DFT results

Formula	Symmetry	System	Functional	Remark	Result
3C-carborundum	F-43m	bismuth atom occupying a carbon lattice site (Bi(C)), each chemical potential set to the energy per atom of the pure element	rev-vdW-DF2 with HSE06 band edges	not converged with the cell's size; not checked against measurements	formation energy with the Fermi level at midgap 8.16 eV; q minimizing the formation energy E_f(q) at E_F = E_g/2 above the VBM 1 e
tetragonal zirconium oxide	-	zinc at an interstitial site (Zn(i)), each chemical potential set to the energy per atom of the pure element	hybrid DFT (HSE06)	a lower state may be missing; not checked against measurements	formation energy with the Fermi level at midgap 1.79 eV; q minimizing the formation energy E_f(q) at E_F = E_g/2 above the VBM 2 e; defect formation energy ΔH_D,q (q = +2, E_F = E_V) -3.95 eV; defect formation energy ΔH_D,q (q = 0, E_F = E_V) 6.13 eV
ScAl7N8	Cm	B on Sc's site, an ordered alloy, with the pure elements as reservoirs	rev-vdW-DF2 with HSE06 band edges	not checked against measurements	formation energy with the Fermi level at midgap 1.68 eV; q minimizing the formation energy E_f(q) at E_F = E_g/2 above the VBM 0.00 e
3R-molybdenum(IV) sulfide	R3m	silicon at an interstitial site (Si(i)), each chemical potential set to the energy per atom of the pure element	r²SCAN+rVV10 with HSE06 band edges	a lower state may be missing; not checked against measurements	formation energy with the Fermi level at midgap 3.01 eV; q minimizing the formation energy E_f(q) at E_F = E_g/2 above the VBM 2 e
Al3YN4	Cm	carbon atom occupying an aluminum lattice site (C(Al)), atomically ordered alloy, substitution at the 2a Wyckoff site, 4 neighbouring N atoms, average site–N distance 1.96 Å, atoms exchanged with the pure elements	r²SCAN with HSE06 band edges	not checked against measurements	formation energy with the Fermi level at midgap 4.86 eV; q minimizing the formation energy E_f(q) at E_F = E_g/2 above the VBM 1 e
rhombohedral YOF	R-3m	Zr on Y's site, with the pure elements as reservoirs	r²SCAN with HSE06 band edges	not checked against measurements	formation energy with the Fermi level at midgap 0.55 eV; q minimizing the formation energy E_f(q) at E_F = E_g/2 above the VBM 1 e
monoclinic HfO2	P21/c	interstitial Fe, with the pure elements as reservoirs	rev-vdW-DF2 with HSE06 band edges	a lower state may be missing; not checked against measurements	formation energy with the Fermi level at midgap 2.50 eV; q minimizing the formation energy E_f(q) at E_F = E_g/2 above the VBM 2 e
Si (elemental silicon)	-	copper at an interstitial site (Cu(i)), each chemical potential set to the energy per atom of the pure element	rev-vdW-DF2 with HSE06 band edges	a lower state may be missing; not checked against measurements	formation energy with the Fermi level at midgap 1.48 eV; q minimizing the formation energy E_f(q) at E_F = E_g/2 above the VBM 1 e
alpha-trisilicon tetranitride	-	silver atom occupying a silicon lattice site (Ag(Si)), substitutional on Wyckoff site 6c, surrounded by 4 nitrogen atoms at a mean 1.74 Å, atoms taken from and returned to the pure elements	rev-vdW-DF2 with HSE06 band edges	not converged with the cell's size; not checked against measurements	formation energy with the Fermi level at midgap 7.91 eV; q minimizing the formation energy E_f(q) at E_F = E_g/2 above the VBM -2 e
InAl7N8	Cm	Ag on In's site, an ordered alloy, with the pure elements as reservoirs	hybrid DFT (HSE06)	not checked against measurements	formation energy with the Fermi level at midgap 4.34 eV; q minimizing the formation energy E_f(q) at E_F = E_g/2 above the VBM -1 e; defect formation energy ΔH_D,q (q = +1, E_F = E_V) 3.82 eV; defect formation energy ΔH_D,q (q = 0, E_F = E_V) 4.90 eV; defect formation energy ΔH_D,q (q = -1, E_F = E_V) 6.61 eV; defect formation energy ΔH_D,q (q = -2, E_F = E_V) 9.06 eV
GaN (gallium mononitride)	-	lithium atom occupying a gallium lattice site (Li(Ga)), each chemical potential set to the energy per atom of the pure element	rev-vdW-DF2 with HSE06 band edges	not checked against measurements	formation energy with the Fermi level at midgap 2.62 eV; q minimizing the formation energy E_f(q) at E_F = E_g/2 above the VBM -2 e
ZnSe (zinc monoselenide)	-	silicon at an interstitial site (Si(i)), each chemical potential set to the energy per atom of the pure element	hybrid DFT (HSE06)	a lower state may be missing; not checked against measurements	formation energy with the Fermi level at midgap 3.89 eV; q minimizing the formation energy E_f(q) at E_F = E_g/2 above the VBM 2 e; defect formation energy ΔH_D,q (q = +2, E_F = E_V) 1.47 eV; defect formation energy ΔH_D,q (q = +1, E_F = E_V) 3.00 eV; defect formation energy ΔH_D,q (q = 0, E_F = E_V) 4.56 eV
Pb2ZrTiO6	R3m	interstitial Zn, with the pure elements as reservoirs	r²SCAN with HSE06 band edges	a lower state may be missing; not checked against measurements	formation energy with the Fermi level at midgap 0.68 eV; q minimizing the formation energy E_f(q) at E_F = E_g/2 above the VBM 2 e
ZnTe	F-43m	Sb on Te's site, with the pure elements as reservoirs	hybrid DFT (HSE06)	not checked against measurements	formation energy with the Fermi level at midgap 1.20 eV; q minimizing the formation energy E_f(q) at E_F = E_g/2 above the VBM -1 e; defect formation energy ΔH_D,q (q = -1, E_F = E_V) 2.36 eV
rhombohedral aluminum trifluoride	-	yttrium atom occupying an aluminum lattice site (Y(Al)), each chemical potential set to the energy per atom of the pure element	rev-vdW-DF2 with HSE06 band edges	not converged with the cell's size; not checked against measurements	formation energy with the Fermi level at midgap -1.04 eV; q minimizing the formation energy E_f(q) at E_F = E_g/2 above the VBM 0.00 e
GeSi3	P-4m2	tantalum atom occupying a silicon lattice site (Ta(Si)), ordered alloy, Wyckoff position 2g with 2 Si and 2 Ge neighbors at an average distance of 2.38 Å, chemical potentials of the pure elements	hybrid DFT (HSE06)	a hybrid suits this metal reservoir poorly; not checked against measurements	formation energy with the Fermi level at midgap 3.46 eV; q minimizing the formation energy E_f(q) at E_F = E_g/2 above the VBM 0.00 e; defect formation energy ΔH_D,q (q = +1, E_F = E_V) 3.10 eV; defect formation energy ΔH_D,q (q = 0, E_F = E_V) 3.46 eV; defect formation energy ΔH_D,q (q = -1, E_F = E_V) 4.17 eV
wurtzite BeO	P63mc	interstitial Cu, with the pure elements as reservoirs	rev-vdW-DF2 with HSE06 band edges	a lower state may be missing; not checked against measurements	formation energy with the Fermi level at midgap 8.26 eV; q minimizing the formation energy E_f(q) at E_F = E_g/2 above the VBM 1 e
zinc-blende GeSi	F-43m	Fe on Si's site, with the pure elements as reservoirs	rev-vdW-DF2 with HSE06 band edges	not checked against measurements	formation energy with the Fermi level at midgap 2.18 eV; q minimizing the formation energy E_f(q) at E_F = E_g/2 above the VBM -1 e
B-tantalum(V) oxide	C2/c	titanium atom occupying a tantalum lattice site (Ti(Ta)), each chemical potential set to the energy per atom of the pure element	r²SCAN with HSE06 band edges	not checked against measurements	formation energy with the Fermi level at midgap 0.82 eV; q minimizing the formation energy E_f(q) at E_F = E_g/2 above the VBM -1 e
trigonal lithium metaniobate	-	boron atom occupying a lithium lattice site (B(Li)), each chemical potential set to the energy per atom of the pure element	hybrid DFT (HSE06)	not checked against measurements	formation energy with the Fermi level at midgap -0.39 eV; q minimizing the formation energy E_f(q) at E_F = E_g/2 above the VBM 2 e; defect formation energy ΔH_D,q (q = +2, E_F = E_V) -5.62 eV; defect formation energy ΔH_D,q (q = +1, E_F = E_V) -1.33 eV
wurtzite CdSe	P63mc	Ti on Cd's site, with the pure elements as reservoirs	rev-vdW-DF2 with HSE06 band edges	not checked against measurements	formation energy with the Fermi level at midgap -0.93 eV; q minimizing the formation energy E_f(q) at E_F = E_g/2 above the VBM 2 e
wurtzite AlN	P63mc	Ba on Al's site, with the pure elements as reservoirs	rev-vdW-DF2 with HSE06 band edges	not converged with the cell's size; not checked against measurements	formation energy with the Fermi level at midgap 6.30 eV; q minimizing the formation energy E_f(q) at E_F = E_g/2 above the VBM -1 e
rutile MgF2	P42/mnm	As on F's site, with the pure elements as reservoirs	r²SCAN with HSE06 band edges	not checked against measurements	formation energy with the Fermi level at midgap 10.07 eV; q minimizing the formation energy E_f(q) at E_F = E_g/2 above the VBM 1 e
α-Al2O3	R-3c	C on O's site, with the pure elements as reservoirs	rev-vdW-DF2 with HSE06 band edges	not checked against measurements	formation energy with the Fermi level at midgap 9.73 eV; q minimizing the formation energy E_f(q) at E_F = E_g/2 above the VBM -1 e